DFT results

Task: estimate the r²SCAN+D4 result for AgSb2Te4 [R3m].
Answer: crystallographic density D$_{x}$ 6.93 g/cc and DOS at the Fermi level 0.56 per eV per atom

Q: What does the DFT code (rVV10) give for Mg-MOF-74 with Ni substituted at 3 of the six metal sites and H on the linker rings?
A: The PH$_{3}$ binding energy is 87.6 kJ mol⁻¹, the CO$_{2}$ binding energy is 50.8 kJ mol⁻¹ and the pore limiting diameter is 10 Å.

Task: estimate the GGA-PBE result for the (101) surface of IrBe2B2 [I4/mmm].
Answer: surface energy per unit area 0.93 J/m²

Q: What does GGA-PBE give for ScMg$_{3}$ [I-43m, cubic]?
A: The average volume per atom is 23.4 Å³/atom.